First-principles data

We ran r2SCAN+D3(BJ) on ReMo₃S₆Te₂ in Imm2 (+0.75% isotropic strain within the (010) plane) and found that its mean atomic volume is 19.8 Å^3/atom.

We ran r²SCAN on Al₃FePt₂Hf₃ in P-62m and found that its enthalpy of formation is -0.84 eV/atom.

When ZnCdO₂ in P3m1 (uniaxial [1-100] strain of -1%) is calculated with r²SCAN, the mean atomic volume is 14.0 Å^3/atom.

We ran r2SCAN+D3(BJ) on Ti₁₀B₅CSi₄ in Pm (+1% [100] uniaxial strain, lateral dimensions fixed) and found that its calculated electronic band gap is 0.00 eV.

When Mo₃TaO₈ in R-3 (lattice fixed to that of TaRu₃O₈) is calculated with MS0, the magnetic moment is 0.58 μB/atom.

We ran HSE12s on orthorhombic perovskite yttrium orthoscandate and found that its E_onset (α = 10 μm⁻¹) is 7.068 eV, its reflectance R at λ = 589 nm is 10.75 %, its refractive index at a wavelength of 589 nm is 1.976, its k (589 nm) is 0.000, its refractive index at a wavelength of 193 nm is 2.445 and its k (193 nm) is 0.000.

We ran TASK on Sn₃InPt₄La₂ in P-4m2 and found that its reflectance R at λ = 589 nm is 48.63 %, its refractive index at a wavelength of 589 nm is 2.200, its k (589 nm) is 2.625, its refractive index at a wavelength of 193 nm is 1.659 and its k (193 nm) is 1.854.

We ran MACE-MPA-0 (machine-learned potential) on rocksaline WMgN₂ and found that its second-order elastic constant C44 is 59.11 GPa, its νH is 0.271, its longitudinal sound velocity vl (polycrystalline) is 5.293 km/s, its transverse acoustic velocity vT in polycrystalline form is 2.969 km/s and its Debye temperature ΘD from the average sound velocity is 456.0 K.

We ran GFN1-xTB (tight binding) on Ge₅Si₂ in R3m (P = 1.5 GPa) and found that its calculated Eg (direct) is 0.236 eV.

When Zr2Pt2GaAl in P-6m2 (+2.25% shear strain between [1-100] and [0001]) is calculated with SG4, the calculated electronic band gap is 0.00 eV.

We ran GGA-PBEsol on BiGaPt₂Hf₂ in Pmm2 and found that its mean atomic volume is 20.6 Å^3/atom.

When InAlY₂N₄ in Cmmm is calculated with HLE17 (remark: doubtful), the harmonic average of the effective mass of holes over crystal directions is 0.318 m₀.